First-principles data

optB88-vdW gives LiPd2In (space group Fm-3m) (remark: without LO-TO splitting) a highest phonon wavenumber at q = 0 (without LO–TO splitting) of 336 cm-1.
MACE-MPA-0 (machine-learned potential) gives SnIn₂ (space group P6₃/mmc) (remark: without LO-TO splitting) a highest phonon wavenumber at q = 0 (without LO–TO splitting) of 108 cm-1.
PET-OMat-S (machine-learned potential) gives Mn₃Al₂Nb (space group P4/mmm) (remark: without LO-TO splitting) a highest phonon wavenumber at q = 0 (without LO–TO splitting) of 320 cm-1.
r2SCAN meta-GGA gives Au₂Ta (space group I4/mmm) (remark: without LO-TO splitting) a highest phonon wavenumber at q = 0 (without LO–TO splitting) of 147 cm-1.
r2SCAN meta-GGA gives TaKF₆ (space group R3̄) (remark: without LO-TO splitting) a highest phonon wavenumber at q = 0 (without LO–TO splitting) of 695 cm-1.
PBEsol+U predicts that ScAuO2 (space group R-3m) (remark: without LO-TO splitting) has a highest phonon wavenumber at q = 0 (without LO–TO splitting) of 663 cm-1.
DFT (PBEsol) predicts that Al₅InP₄As₂ (space group P3m1) (remark: without LO-TO splitting) has a highest phonon wavenumber at q = 0 (without LO–TO splitting) of 457 cm-1.
r2SCAN meta-GGA gives FeN₂ (space group Pnnm) (same cell size and shape as RuN₂) (remark: doubtful; without LO-TO splitting) a highest phonon wavenumber at q = 0 (without LO–TO splitting) of 1306 cm-1.